Calculated properties

Task: estimate the DFT (r2SCAN) result for CePd2As2 (space group I4/mmm, No. 139).
Answer: minimum As–As interatomic distance 2.50 Å, minimum palladium–arsenic bond distance d_min 2.54 Å and minimum cerium–arsenic bond distance d_min 3.27 Å